First-principles data

1. GaAs [No. 216], As-site Ga at the As core of the 90° Lomer dislocation, Burgers vector 1/2⟨110⟩, line along ⟨110⟩, glide plane (001), core structure: 5/7 ring, one defect per 16.0 Å of line: DFT-r2SCAN (remark: the crystal between the cell's cores is strongly sheared) nearest-neighbour distance of Ga in the bulk, charge state -1 2.38 Å, q_Löwdin(Ga), bulk, defect charge -1 -0.25 e, Hirshfeld magnetic moment of Ga in the bulk in charge state -1 0.20 Bohr magnetons
2. Ti [No. 194], Ti-site Ga at the energy barrier top for 1/3[-12-10] shear on (10-10): DFT-r2SCAN (remark: this method probably overstates the magnetism) nearest-neighbor distance of Ga on the site nearest the fault plane 2.747 Å, Ga nearest-neighbour distance far from the fault plane 2.825 Å